DFT results

r2SCAN, intrinsic part, bands filled at 300 K run on Bi1 La1 in Fm-3m, #225 finished: spin Hall conductivity in r2SCAN with the spin along its own flow = 0 ħ/e S/cm, spin Hall conductivity in r2SCAN = -76 ħ/e S/cm
r2SCAN with spin-orbit coupling run on cubic Ti₂C finished: inversion energy by r2SCAN (negative if inverted) = -0.70 eV
the Bethe-Salpeter equation for an X-ray absorption spectrum (on r2SCAN's bands) run on As1 Ge1 P1 Zn1 in I2₁2₁2₁, #24 finished: cross-section at the first peak of the P K edge by the Bethe-Salpeter equation = 0.29 Mb
DFT (r2SCAN) run on Al4 Ge2 Pd1 Y1 in R-3m, #166 finished: energy of formation = -0.61 eV per atom
harmonic phonons in HSE06 (as a correction to r2SCAN's) run on inverse spinel MgGa₂O₄ in Imma, #74 finished: mean phonon frequency by HSE06 = 402 cm⁻¹, zero-point energy by HSE06 = 74.8 meV per atom, lowest phonon among the waves that double the cell (negative if imaginary) by HSE06 = 113 cm⁻¹, highest phonon by HSE06 = 753 cm⁻¹
DFT (r2SCAN) run on P10 Si7 Sr1 in P1, #1 finished: energy of formation = -0.34 eV per atom
phonons at Γ and the response to a field (r2SCAN+U) run on Ga2 P4 Sr3 in C2/c, #15 finished: static permittivity, as AMSET was given it = 16.4, polar phonon's effective energy = 30 meV
DFT (r2SCAN) run on Cu3 Nb1 Se2 Te2 in Cmm2, #35 finished: shear modulus = 24 GPa, Young's modulus = 60 GPa
DFT (r2SCAN) run on defect chalcopyrite ZnGa₂S₄ in I-4, #82 finished: energy of formation = -0.89 eV per atom
r2SCAN+U run on orthorhombic perovskite TbFeO₃, (120) slab finished: surface energy = 1.56 J/m²
DFT (r2SCAN) run on Mg1 O6 Ru2 in P4₂/mnm, #136 finished: volume = 10.6 Å³ per atom
r2SCAN+rVV10 run on Mg1 S1 in F-43m, #216 finished: lattice thermal conductivity along a at 300 K by the Boltzmann equation in r2SCAN = 41.91 W/(m K), lattice thermal conductivity along b at 300 K by the Boltzmann equation in r2SCAN = 41.91 W/(m K), lattice thermal conductivity along c at 300 K by the Boltzmann equation in r2SCAN = 41.91 W/(m K), free path beyond which half of the heat is carried at 300 K by the Boltzmann equation in r2SCAN = 61.8 nm, mean lattice thermal conductivity with one isotope of each element at 300 K by the Boltzmann equation in r2SCAN = 44.27 W/(m K), share of the heat-carrying phonons' scattering that is by four-phonon collisions at 300 K by the Boltzmann equation in r2SCAN = 12.0 %